InAl5SbAs5 in Pm / DFT-r2SCAN / ΔE_mix vs. Pm InAl₅Sb₆ and Pm InAl₅As₆: 23.34 meV atom⁻¹